Computed values

monoclinic NbTaSnS6 (Cm, #8) was studied in DFT (r2SCAN), where its density equals 4.437 g/cm³, its mean distance to the nearest neighbour equals 2.365 Å, its lattice constant a equals 11.95 Å, its lattice constant b equals 4.630 Å, its lattice constant c equals 8.750 Å and its β of the conventional cell equals 115.2 °. monoclinic Bi6In3Ca2Sr (C2/m, #12) was studied in DFT-PBEsol, where its density equals 8.451 g/cm³, its mean distance to the nearest neighbour equals 3.386 Å, its lattice constant a equals 11.79 Å, its lattice constant b equals 7.023 Å, its lattice constant c equals 8.390 Å and its β of the conventional cell equals 92.19 °. trigonal RhNaSe2 (P-3m1, #164) was studied in DFT (r2SCAN), where its density equals 5.787 g/cm³, its mean distance to the nearest neighbour equals 2.636 Å, its lattice constant a equals 3.781 Å, its lattice constant c equals 6.577 Å and its mean distance from the Na site to its 8 nearest neighbours equals 3.057 Å. Ga4In2N4SbP (Cm) was studied in DFT (r2SCAN), where its density equals 6.189 g/cm³, its mean distance to the nearest neighbour equals 2.103 Å, its lattice constant a equals 6.067 Å, its lattice constant b equals 11.70 Å, its lattice constant c equals 5.997 Å and its β of the conventional cell equals 115.2 °. rhombohedral GeAs2S4 (R-3m, #166) was studied in r2SCAN+rVV10, where its density equals 4.147 g/cm³, its mean distance to the nearest neighbour equals 2.553 Å, its lattice constant a equals 3.655 Å, its lattice constant c equals 36.41 Å and its mean distance from the As site to its 6 nearest neighbours equals 2.599 Å. Within DFT (r2SCAN), Ca6HfSe5S3 (Fmm2) is found to have a density of 3.864 g/cm³, a mean distance to the nearest neighbour of 2.768 Å, a lattice constant a of 11.52 Å, a lattice constant b of 11.68 Å, a lattice constant c of 11.62 Å and a mean distance from S to its 5 nearest neighbours of 2.837 Å. orthorhombic TaNb2VC4 (Pmm2, #25) was studied in DFT-PBEsol, where its density equals 9.203 g/cm³, its mean distance to the nearest neighbour equals 2.162 Å, its lattice constant a equals 3.098 Å, its lattice constant b equals 4.384 Å, its lattice constant c equals 6.188 Å and its mean distance from the V site to its 6 nearest neighbours equals 2.160 Å. tetragonal AgSb3 (P4/mmm, #123) was studied in DFT-PBEsol, where its density equals 8.146 g/cm³, its mean distance to the nearest neighbour equals 3.084 Å, its lattice constant a equals 3.168 Å, its lattice constant c equals 9.612 Å and its mean distance from the Sb site to its 12 nearest neighbours equals 3.303 Å. Within DFT (r2SCAN), orthorhombic ZrAuAgLi2S4 (I222, #23) is found to have a density of 4.484 g/cm³, a mean distance to the nearest neighbour of 2.469 Å, a lattice constant a of 5.934 Å, a lattice constant b of 6.067 Å, a lattice constant c of 11.07 Å and a mean distance from the Zr site to its 4 nearest neighbours of 2.421 Å. Within DFT-PBEsol, trigonal Zn2Hg4S3Se3 (P3m1, #156) is found to have a density of 7.046 g/cm³, a mean distance to the nearest neighbour of 2.489 Å, a lattice constant a of 4.104 Å, a lattice constant c of 20.46 Å and a mean distance from the Hg site to its 4 nearest neighbours of 2.577 Å. orthorhombic VW3C4 (Cmm2, #35) was studied in DFT (r2SCAN), where its density equals 13.33 g/cm³, its mean distance to the nearest neighbour equals 2.174 Å, its lattice constant a equals 5.592 Å, its lattice constant b equals 5.779 Å, its lattice constant c equals 5.016 Å and its mean distance from the V site to its 6 nearest neighbours equals 2.172 Å. Within DFT (r2SCAN), MgAl2ZrO6 (P-3m1) is found to have a density of 4.171 g/cm³, a mean distance to the nearest neighbour of 1.896 Å, a lattice constant a of 3.288 Å, a lattice constant c of 11.29 Å and a mean distance from the Mg site to its 6 nearest neighbours of 2.172 Å. orthorhombic Bi3Zn4Ba2P (C222, #21) was studied in DFT (r2SCAN), where its density equals 7.519 g/cm³, its mean distance to the nearest neighbour equals 2.842 Å, its lattice constant a equals 6.855 Å, its lattice constant b equals 10.58 Å, its lattice constant c equals 7.272 Å and its mean distance from Bi to its 4 nearest neighbours equals 2.966 Å. Zr3NbO8 (P-43m) was studied in DFT (r2SCAN), where its density equals 6.181 g/cm³, its mean distance to the nearest neighbour equals 2.063 Å, its lattice constant a equals 5.103 Å and its mean distance from the Nb site to its 4 nearest neighbours equals 1.967 Å. hexagonal TiHfBS (P6_3mc, #186) was studied in DFT (r2SCAN), where its density equals 7.656 g/cm³, its mean distance to the nearest neighbour equals 2.362 Å, its lattice constant a equals 3.387 Å, its lattice constant c equals 11.76 Å and its mean distance from the B site to its 6 nearest neighbours equals 2.309 Å. Within DFT (r2SCAN), Cu3Au-type Pt3Zn is found to have a density of 18.28 g/cm³, a mean distance to the nearest neighbour of 2.755 Å, a lattice constant a of 3.896 Å and a mean distance from the Zn site to its 12 nearest neighbours of 2.755 Å. In experiments on it, a = 3.893 Å (AuCu3 I type (L1_2)). Within hybrid DFT (HSE06), orthorhombic ordered La2Se1.5S1.5 (Pmc2_1, #26) is found to have a density of 5.542 g/cm³, a mean distance to the nearest neighbour of 2.941 Å, a lattice constant a of 4.209 Å, a lattice constant b of 16.36 Å, a lattice constant c of 7.735 Å and a mean distance from S to its 5 nearest neighbours of 3.025 Å. Within DFT (r2SCAN), double perovskite Sr2AlTaO6 (Fm-3m) (+2% biaxial strain in the (110) plane) is found to have a density of 6.554 g/cm³, a mean distance to the nearest neighbour of 2.098 Å, a shortest distance from O to its first shell of neighbours of 1.922 Å, a longest distance from O to its first shell of neighbours of 2.003 Å and a strain normal to the (110) plane of -1.145 %. Within hybrid DFT (HSE06), tetragonal MoCdSr2O6 (I4/m, #87) is found to have a density of 5.895 g/cm³, a mean distance to the nearest neighbour of 2.069 Å, a lattice constant a of 5.710 Å, a lattice constant c of 8.286 Å and a mean distance from the Cd site to its 6 nearest neighbours of 2.256 Å. MgCd2Zn3O6 (P3m1) was studied in DFT (r2SCAN), where its density equals 5.694 g/cm³, its mean distance to the nearest neighbour equals 2.007 Å, its lattice constant a equals 3.309 Å, its lattice constant c equals 16.64 Å and its mean distance from the O site to its 4 nearest neighbours equals 2.050 Å. Ba4CaSe5 (R-3m) was studied in hybrid DFT (HSE06), where its density equals 4.762 g/cm³, its mean distance to the nearest neighbour equals 3.232 Å, its lattice constant a equals 4.592 Å, its lattice constant c equals 56.38 Å and its mean distance from the Se site to its 6 nearest neighbours equals 3.252 Å. Within DFT (r2SCAN), MoWAl (Fmm2) is found to have a density of 10.96 g/cm³, a mean distance to the nearest neighbour of 2.678 Å, a lattice constant a of 4.586 Å, a lattice constant b of 13.78 Å, a lattice constant c of 8.828 Å and a mean distance from the Mo site to its 14 nearest neighbours of 2.900 Å. orthorhombic Sc4SeS3Cl4 (Fmm2, #42) was studied in HSE06+D3, where its density equals 2.852 g/cm³, its mean distance to the nearest neighbour equals 2.529 Å, its lattice constant a equals 7.389 Å, its lattice constant b equals 10.31 Å, its lattice constant c equals 15.18 Å and its mean distance from S to its 4 nearest neighbours equals 2.577 Å. Within DFT (r2SCAN), monoclinic AlGa2SbAs2 (Cm, #8) is found to have a density of 4.894 g/cm³, a mean distance to the nearest neighbour of 2.487 Å, a lattice constant a of 13.67 Å, a lattice constant b of 4.124 Å, a lattice constant c of 5.826 Å and a β of the conventional cell of 115.1 °. LaYInCd (F-43m) was studied in DFT (r2SCAN), where its density equals 6.606 g/cm³, its mean distance to the nearest neighbour equals 3.337 Å, its lattice constant a equals 7.705 Å and its mean distance from the Cd site to its 8 nearest neighbours equals 3.337 Å. Within DFT (r2SCAN), SnCu (R-3m) is found to have a density of 8.130 g/cm³, a mean distance to the nearest neighbour of 2.744 Å, a lattice constant a of 3.298 Å, a lattice constant c of 11.85 Å and a shortest distance from Sn to another atom of 2.744 Å. Within DFT (r2SCAN), tetragonal ordered HfCuSiAs0.5P0.5 (P4mm, #99) is found to have a density of 8.718 g/cm³, a mean distance to the nearest neighbour of 2.527 Å, a lattice constant a of 3.586 Å, a lattice constant c of 9.569 Å and a mean distance from the Hf site to its first shell of neighbours of 2.821 Å. Within DFT (r2SCAN), Au3NbSe2Te2 (Cmm2) is found to have a density of 7.781 g/cm³, a mean distance to the nearest neighbour of 2.583 Å, a lattice constant a of 8.542 Å, a lattice constant b of 8.907 Å, a lattice constant c of 6.154 Å and a mean distance from the Au site to its 4 nearest neighbours of 2.656 Å. orthorhombic ordered Mo0.75W0.25Ge2 (Immm, #71) was studied in DFT (r2SCAN), where its density equals 9.682 g/cm³, its mean distance to the nearest neighbour equals 2.663 Å, its lattice constant a equals 4.696 Å, its lattice constant b equals 8.187 Å, its lattice constant c equals 9.392 Å and its mean distance from W to its 10 nearest neighbours equals 2.712 Å. Within DFT (r2SCAN), L12 Mn3Ge (Pm-3m) (+1.2% uniaxial strain along [001]) is found to have a density of 7.247 g/cm³, a mean distance to the nearest neighbour of 2.666 Å, a shortest distance from Mn to its first shell of neighbours of 2.666 Å, a longest distance from Mn to its first shell of neighbours of 2.687 Å and a mean transverse strain of -0.356 %. Within DFT (r2SCAN), trigonal Zn5Ca3S7Se (P3m1, #156) is found to have a density of 3.275 g/cm³, a mean distance to the nearest neighbour of 2.425 Å, a lattice constant a of 4.017 Å, a lattice constant c of 27.22 Å and a mean distance from the Ca site to its 4 nearest neighbours of 2.645 Å. Within DFT-PBEsol, rhombohedral NaIF6 (R-3, #148) is found to have a density of 3.124 g/cm³.